| formula | symmetry | theory | result |
|---|---|---|---|
| tetragonal CsRhAgAs | P4/nmm, No. 129 | r2SCAN meta-GGA | volume per atom 27.1 Å³ per atom |
| orthorhombic Ni2Cu3Al6 | Immm, No. 71 | r2SCAN meta-GGA | volume per atom 13.2 Å³ per atom |
| cubic Rb2LiInF6 | Fm-3m, No. 225 | r2SCAN meta-GGA | G 22 GPa; elastic modulus 57 GPa |
| monoclinic BiPO4 | P2_1/m, No. 11 | HSE06 hybrid DFT | net spin moment 0.00 Bohr magnetons per atom |